Computed values

PdNb2S4Se2 [#12] / r2SCAN+D3(BJ) / minimum first-shell distance around Nb: 2.475 Å / longest Nb bond length in the first coordination shell: 2.622 Å